When YPdAuAg [F222] is calculated with WC, the density of states within about 0.4 eV of the Fermi energy is 0.409 states/eV per atom.